First-principles data

LDA run on Pb4SSe3 in C2/m, (010) surface, 6.4 Å film finished: surface energy per unit area = 0.65 J/m^2
r2SCAN run on Sr2Pt2GaAl intermetallic in Ibam, (110) facet, t_film = 11.4 Å finished: surface energy per unit area = 0.88 J/m^2
LDA (VWN) run on ruthenium iridium oxide (RuIrO4) in Cmmm, (010) facet, t_film = 9.5 Å (remark: doubtful: it includes the strain energy of another functional's geometry) finished: surface energy per unit area = 1.76 J/m^2
TM run on vanadium gallium carbide (V2GaC) in R3m, (11-20) facet, t_film = 5.8 Å (remark: doubtful: it includes the strain energy of another functional's geometry) finished: surface energy per unit area = 3.12 J/m^2
PBEsol run on PtAuAgZn intermetallic in P4mm, (110) facet, t_film = 6.1 Å finished: surface energy per unit area = 1.45 J/m^2
PBEsol run on NiAuSn2 intermetallic in Pmmn, (001) facet, t_film = 9.0 Å finished: surface energy per unit area = 0.90 J/m^2
HSE06 run on Y3Pd2Zn intermetallic in P-3m1, (10-10) facet, t_film = 8.5 Å (remark: doubtful: it includes the strain energy of another functional's geometry) finished: surface energy per unit area = 1.12 J/m^2
PBEsol run on vanadium platinum boride (VPtB) in Cmcm, (001) facet, t_film = 10.2 Å finished: surface energy per unit area = 3.16 J/m^2